Computed values

crystal; space group; case; theory; remark; result
*CH2CHCHCH2 + *O → *CH2CHCHCH + *OH on Ru(0001); -; -; optB88-vdW//rev-vdW-DF2; not checked against measurements; reaction energy at infinite separation of the adsorbed species 0.43 eV
InGaZnO4 in the amorphous state; -; "O atom (bonded to 1 In, 1 Ga and 1 Zn; 3.03 Å from the defect) at an O vacancy (charge 0; the missing O was bonded to 1 In and 3 Zn; nearest metals Zn at 1.6 Å, Zn at 1.8 Å, In at 1.9 Å, Zn at 2.5 Å and Ga at 3.3 Å)"; LAK on r2SCAN geometries; "such values missed their lab check; a learned potential made the glass"; ¹⁷O quadrupole coupling constant (C_Q) 4.38 MHz
clean Cu(111); -; "reaction Hf(NMe2)4 → C8H23HfN4* + H* (by C-H scission; Hf(NMe2)4 = tetrakis(dimethylamido)hafnium) at a full inhibitor layer of 2,2,6,6-tetramethyl-3,5-heptanedione (enol) (bound by Hthd → C11H19O2* + ½ H2; 1.3 per nm²), less one molecule per cell,, 1.48 nm² periodic slab, gas held at 10 Pa"; transition-state theory on rev-vdW-DF2//r2SCAN+rVV10; "not checked against measurements; assumes that the H is carried off; with estimated vibrations"; "log₁₀ of the net reaction rate per surface site (s⁻¹) at 150 °C, side reactions ignored 0.0; log₁₀ of the net reaction rate per surface site (s⁻¹) at 250 °C, side reactions ignored -1.1; log₁₀ of the net reaction rate per surface site (s⁻¹) at 350 °C, side reactions ignored -1.7"
an isolated pair of neutral Br and In atoms; -; lowest electronic state found, relative to the separate atoms; scalar-relativistic r2SCAN; not checked against measurements; "interaction energy at a separation of 0.3 Å 10265.9 eV; interaction energy at a separation of 0.35 Å 6957.7 eV; interaction energy at a separation of 0.4 Å 4929.3 eV; interaction energy at a separation of 0.45 Å 3470.6 eV; interaction energy at a separation of 0.5 Å 2500.1 eV; interaction energy at a separation of 0.6 Å 1409.2 eV"
β-Si3N4(0001) with 6.0 OH/nm² and 6.0 NH/nm²; -; "HfCl4 adsorbed on a full inhibitor layer of (dimethylamino)trimethylsilane (bound by SiMe3(NMe2) + H* → SiC3H9* + C2H7N; 2.0 per nm²), 1.50 nm² periodic slab, gas held at 10 Pa"; transition-state theory on ωB97M-V//r2SCAN+rVV10; "not checked against measurements; the slab has a lower form; with estimated vibrations"; log10 of the equilibrium fractional coverage by the intact molecule at 250 °C, ignoring reactions -9.6
gas-phase fragmentation of the SnFI2⁻ anion to SnI2⁻ and atomic fluorine; -; -; ωB97M-V//ωB97X-D3(BJ); not checked against measurements; energy of dissociation at 0 K 5.20 eV
gas-phase fragmentation of the RhCl2(NH2)⁻ anion to RhCl(NH2)⁻ and atomic chlorine; -; -; ωB97M-V//ωB97X-D3(BJ); not checked against measurements; energy of dissociation at 0 K 3.51 eV
amorphous Al2O3 surface with OH at an areal density of 7.2 nm⁻²; -; "N atom (in C12H31N4W; bonded to C and W; one of 2 alike) of reacted W(NtBu)2(NMe2)2 (turned into C12H31N4W (with H from the slab, on O)), 0.45 nm⁻² coverage"; r2SCAN ΔSCF on r2SCAN+rVV10 geometries; "its lab check passed, but had no case like this; one small patch, and a learned potential made the glass; the surface is metastable, as it has a lower form; other products may be lower"; N 1s binding energy (referenced to the vacuum level of the adsorbate-free surface, calibrated to one measured line) 402.60 eV
(101) surface of α-cristobalite SiO2 with a single-silanol density of 4.9 nm⁻²; -; "O atom (in C4H12NO3Si; bonded to 2 O) of the adsorbed product of the step O-SiMe2(NMe2)* + O3 → O-SiMe(NMe2)(CH2-OOOH)* (earlier: SiMe2(NMe2)2 binds at O-H and loses NMe2 as HNMe2), 0.61 nm⁻² coverage"; r2SCAN ΔSCF on r2SCAN+rVV10 geometries; "its lab check passed, but had no case like this; the product may have lower forms"; initial-state part of BE(O 1s) − BE(substrate O 1s) 2.93 eV
CoSi2 (cobalt disilicide); #225; Co_Si–V_Si defect complex; DFT-r2SCAN; "not checked against measurements; its lowest form is 2 × Si vacancy plus Co interstitial; the vibrations may not be converged with the k-points; a lower path may exist"; Vineyard prefactor 14 THz
CH3CC* → CH2CC* + H* on Al/Rh-terminated RhAl(110); -; -; RPBE//rev-vdW-DF2; not checked against measurements; reaction energy at infinite separation of the adsorbed species 0.62 eV
a-TiO2 slab with 4.1 surface OH per nm²; -; "reaction Ru(tmm)(CO)3 → Ru(tmm)(CO)2* + CO (Ru(tmm)(CO)3 = tricarbonyl(trimethylenemethane)ruthenium) at a full inhibitor layer of 3-hexyne (bound by hexyne + H* → C6H11*; 2.7 per nm²), 1.46 nm² periodic slab, gas held at 10 Pa"; transition-state theory on rev-vdW-DF2//r2SCAN+rVV10; "not checked against measurements; no saddle was found; one patch of a glass that a learned potential made; the products lie above the transition state; with estimated vibrations"; log10 of the reaction probability per impingement at T = 250 °C -24.6
Si0.5Ge0.5(100)-(2×1), with one Cl on each dimer atom; -; "etch step (*Ge)(*Si)GeCl2 + HCl(g) → (*Si)GeCl3 + *GeH (HCl breaking the Ge-Ge back bond; once the site has reacted with 1 HCl), at the Ge that starts bonded to Cl at 2.17, Cl at 2.18, Si at 2.41 and Ge at 2.45 Å, whose 2.45 Å bond breaks, 1.22 nm² cell"; transition-state theory on rev-vdW-DF2//r2SCAN+rVV10; "r2SCAN+rVV10 missed its lab check on barriers; includes the strain of a crowded layer; one random arrangement of the alloy"; "log10 of the reaction rate per free site in s⁻¹ from the gas phase at 1 Torr and 25 °C -20.4; log10 of the reaction rate per free site in s⁻¹ from the gas phase at 1 Torr and 250 °C -10.6; log10 of the reaction rate per free site in s⁻¹ from the gas phase at 1 Torr and 600 °C -5.2; log10 k (k in s⁻¹, reaction from the adsorbed state, 25 °C) -14.2; log10 k (k in s⁻¹, reaction from the adsorbed state, 250 °C) -3.4"
HfZrO4; Pc; interstitial H next to interstitial O, polar orthorhombic phase, Hf and Zr in alternate (001) planes, charge 0, spin 1/2, about C1 symmetry, nucleus: Hf with 7 O at 2.02 to 2.25 Å, 2.08 Å from the atom with the most spin; DFT-HSE06; "this charge is never the stable one; the isotropic part lacks core polarization"; "¹⁷⁷Hf Fermi contact hyperfine interaction -23.2 MHz; dipolar ¹⁷⁷Hf hyperfine coupling constant T (A∥ = a_iso + 2T) -0.57 MHz"
single Pt atom on suspended single-layer 1H-WSe2 with one V_Se in the top face; -; -; HSE06+rVV10 on r2SCAN+rVV10 geometries; the same calculation in r2SCAN+rVV10 missed its lab check; "binding strength at the deepest site, measured from the isolated atom (positive if bound) 5.95 eV; saddle-point energy for permeation relative to the free atom -0.84 eV; energy at the most stable site relative to an adatom on the pristine sheet -3.37 eV; energy difference between the penetration transition state and an adatom on the pristine sheet, positive if the transition state is higher 1.74 eV"
an isolated pair of neutral C and Pd atoms; -; lowest electronic state found; scalar-relativistic r2SCAN; -; "energy of the next electron configuration found above the lowest at 0.6 Å separation 0.29 eV; energy of the next electron configuration found above the lowest at 0.7 Å separation 0.59 eV; energy of the next electron configuration found above the lowest at 0.8 Å separation 0.68 eV; energy of the next electron configuration found above the lowest at 0.9 Å separation 0.71 eV; energy of the next electron configuration found above the lowest at 1 Å separation 0.68 eV; energy of the next electron configuration found above the lowest at 1.1 Å separation 0.60 eV"
scission of AlHBr2* into AlBr2* and H* on γ-TiAl(110) terminated by Al; -; -; rev-vdW-DF2; -; "r(Al···H) of the scissile bond in the transition structure 2.29 angstrom; ν_imag of the transition state (magnitude, slab frozen) 124 cm⁻¹; net QTAIM charge on the adsorbate in the transition state -1.59 e; ΔE_ZPE‡ for the forward reaction -0.06 eV"
clean (100) surface of TiN; -; "N atom (bonded to H, C and N; donating an H bond to N) of intact adsorbed 1,2,4-triazole, 0.86 nm⁻² coverage"; RPBE ΔSCF on r2SCAN+rVV10 geometries; its lab check passed, but had no case like this; "N 1s core-level binding energy relative to EF (calibrated against one experimental peak) 401.67 eV; EB(N 1s) − EB(substrate N 1s) 4.46 eV"
Al(NMe2)3 adsorbed on a free monolayer of MoS2; -; coverage 0.72 per nm², intact; RPBE-D3//r2SCAN+rVV10; "not checked against measurements; counts from the monomer, though the vapour can be largely dimers"; adsorption energy (negative if bound) -0.86 eV
H at an O vacancy site in amorphous In Zn oxide with In and Zn in the atomic ratio 1:5; -; -; DFT-HSE06; "a learned potential made the glass; not checked against measurements"; site-to-site variation (standard deviation) of the lowest single-step migration energy, H moving among metals at charge +1 0.62 eV
gaseous RhBr(CO)3; -; name: bromotricarbonylrhodium; ωB97M-V//ωB97X-D3(BJ); -; "Rh 4d character of the vertically ionized orbital 82 %; Rh 5s character of the vertically ionized orbital 12 %; RMS radius of the orbital vacated by vertical ionization 1.2 angstrom"
monoclinic zirconia; #14; C_O defect, charge -1, spin 1/2, on the O site with 4 Zr at a mean 2.21 Å, about C1 symmetry, nucleus: Zr with 6 O at 2.10 to 2.25 Å and 1 C at 2.24 Å, 2.24 Å from the atom with the most spin; DFT-HSE06; "this charge is never the stable one; the isotropic part is numerically unsure by about 3 MHz; the isotropic part lacks core polarization"; "⁹¹Zr principal hyperfine coupling constant of smallest magnitude 11.2 MHz; intermediate-magnitude principal value of the ⁹¹Zr hyperfine tensor 11.3 MHz; largest-magnitude principal value of the ⁹¹Zr hyperfine tensor 12.9 MHz"
CCHCHCC adsorbed on the Mo(321) surface; -; -; rev-vdW-DF2; this method missed its lab check; formation energy relative to CH4(g) and H2(g) 3.80 eV
body-centered cubic mercury; -; r2SCAN lattice parameters and atomic positions; HSE06 + Boltzmann transport with a constant mean free path; "the same calculation in r2SCAN missed its lab check; the lattice has imaginary phonons at 295 K in one or more functionals"; "nH(295 K) from the magnitude of the mean Hall coefficient 1.02 ×10²² cm⁻³; Hall mobility per nm of mean free path at 295 K 3.05 cm²/Vs"
fluorine–yttrium neutral-atom pair in isolation; -; lowest state identified, atoms colliding head-on, vs. initial relative kinetic energy; scalar-relativistic ωB97M-V; not checked against measurements; "minimum interatomic separation R_min in a collision at 1 eV 1.399 angstrom; minimum interatomic separation R_min in a collision at 3 eV 1.358 angstrom; minimum interatomic separation R_min in a collision at 10 eV 1.253 angstrom; minimum interatomic separation R_min in a collision at 30 eV 1.085 angstrom; minimum interatomic separation R_min in a collision at 100 eV 0.861 angstrom; minimum interatomic separation R_min in a collision at 300 eV 0.662 angstrom"
Si(100)-2×1 surface saturated with H–Si–Si–OH dimers, all oriented the same way within a row; -; Mo atom (bonded to 2 O and 2 Cl, and to O of the surface) of intact adsorbed MoO2Cl2, 0.85 nm⁻² coverage; r2SCAN ΔSCF on r2SCAN+rVV10 geometries; "its lab check passed, but had no case like this; its calibration, in a metal, may not carry over; at best metastable, as a reacted form is lower; less sure, as electrons probably drifted into a level that the hole pulls down; functionals disagree widely; less sure for a transition metal in a compound"; Mo 3d5/2 binding energy (referenced to the vacuum level of the adsorbate-free surface, calibrated to one measured line) 235.93 eV
the reaction Rh(CO)4* → Rh(CO)3* + CO* on Rh(111) precovered with 4.0 O per nm²; -; 1.01 nm² cell; RPBE//rev-vdW-DF2; "this method puts whole depositions too far uphill; a ligand is bound by another atom than usual; the layer rearranges into a higher form than its reference, and a lower one may exist; the search may have missed a lower arrangement of the layer"; reaction energy at infinite separation of the adsorbed species -0.35 eV
amorphous In-Ga-Zn oxide (In:Ga:Zn = 1:3:2); -; "O atom (neighbours Ga at 1.83 Å (which has 4 O), Ga at 1.87 Å (4 O), Zn at 2.02 Å (4 O); 1.45 Å from the defect) at an O vacancy (charge +1; the missing O was bonded to 2 Ga and 1 Zn; nearest metals Ga at 1.6 Å, Zn at 1.9 Å, Ga at 2.5 Å, Ga at 3.0 Å and In at 3.5 Å)"; HSE06 on r2SCAN geometries; "a learned potential made the glass; it may ionize in a larger cell; this form is never the stable one in HSE06"; "Ns↑ − Ns↓ in the atom's PAW sphere 0.013 electrons; p-orbital spin population in the atom's PAW sphere 0.038 electrons"
aqueous cleavage of the Si-Si bond of SiH2(OH)-SiH2PH2 (a cluster model of phosphorus-doped silicon) by HF2⁻; -; 3 additional explicit waters, etchant concentration 1 mol/L, associative mechanism, alternative to the lowest-energy path located; r2SCAN-D4/SMD//B3LYP-D4; this method missed its lab check; overall free-energy barrier ΔG‡ (25 °C, largest climb from the reactants or any earlier minimum) 71.8 kJ mol⁻¹
GaAs (gallium arsenide); -; Cl_As defect, in the q = +2 charge state; DFT-r2SCAN; -; chlorine–gallium distance for the 4 closest gallium neighbors 2.74 angstrom
an isolated pair of neutral Be and Si atoms; -; lowest electronic state found, relative to the separate atoms; scalar-relativistic ωB97M-V; not checked against measurements; "interaction energy at a separation of 0.25 Å 931.0 eV; interaction energy at a separation of 0.3 Å 659.5 eV; interaction energy at a separation of 0.35 Å 475.3 eV; interaction energy at a separation of 0.4 Å 346.6 eV; interaction energy at a separation of 0.45 Å 255.9 eV; interaction energy at a separation of 0.5 Å 191.4 eV"
Hf0.5Zr0.5O2:(La,F) in the polar Pca2₁ phase, 6.25% cation-site La and 3.12% anion-site F; -; no applied stress, one SQS realization with cell contents Hf15Zr15La2O62F2; r2SCAN+rVV10; -; "CN_eff(O) 3.3; mean bond length around O 2.145 angstrom; CN_eff(F) 2.8; mean bond length around F 2.207 angstrom"